Simulation summary

Compound & Case & Functional & GS spin multiplicity \\
\hline
gaseous FeMe⁺ & cation of: methyliron & ωB97M-V//ωB97X-D3(BJ) & 5 \\